With r²SCAN, we obtain for PtHoSi (No. 62) a ρ(300 K) of 32.1 μΩ-cm.
With r²SCAN, we obtain for Co$_{3}$VSc$_{2}$ (No. 166) a ρ(300 K) of 17.3 μΩ-cm.
Calculations on Sc5Ni2Al3 (Cmcm) with GGA-PBEsol yield a ρ(300 K) of 91.5 μΩ-cm.
With r²SCAN, we obtain for MgHf4N5 (I4/m) a ρ(300 K) of 16.8 μΩ-cm.
Calculations on GaSc$_{4}$S$_{2}$ (No. 63) with r²SCAN yield a ρ(300 K) of 90.9 μΩ-cm.
Calculations on Hf$_{6}$N (No. 162) with r²SCAN yield a ρ(300 K) of 84.7 μΩ-cm.
Calculations on pyrite-type copper diselenide with r²SCAN yield a ρ(300 K) of 53.4 μΩ-cm.
Calculations on Pd$_{5}$Y$_{3}$ (No. 63) with r²SCAN yield a ρ(300 K) of 21.5 μΩ-cm.
Calculations on Pd (palladium) with GGA-PBEsol yield a ρ(300 K) of 8.0 μΩ-cm. Experiment gives Pd (Fm-3m) a resistivity of 10.5 μΩ cm (electrical conductivity).
Calculations on MoTaN (No. 129) with r²SCAN yield a ρ(300 K) of 12.4 μΩ-cm.
With r²SCAN, we obtain for Sc$_{4}$SiTe$_{3}$ (No. 166) a ρ(300 K) of 52.0 μΩ-cm.
Calculations on Zr$_{5}$CSb$_{3}$ (No. 193) with GGA-PBEsol yield a ρ(300 K) of 122.8 μΩ-cm.
With r²SCAN, we obtain for IrNiMg (No. 95) a ρ(300 K) of 26.8 μΩ-cm.
Calculations on InCdSr (No. 12) with r²SCAN yield a ρ(300 K) of 32.9 μΩ-cm.
Calculations on SnSc$_{3}$N (No. 221) with r²SCAN yield a ρ(300 K) of 33.5 μΩ-cm.
With GGA-PBEsol, we obtain for Zr6Tc5Au (P-3m1) a ρ(300 K) of 19.9 μΩ-cm.